First-principles data

We ran GW (G₀W₀@r2SCAN) on Si8BC8P (P3m1) and found that its computed band gap is 1.81 eV.
We ran r2SCAN meta-GGA on Be2BO2(BO3) (Ima2) (temperature: 300) and found that its κ_ph ∥ c (300 K, BTE, r2SCAN) is 28.47 W/(m·K).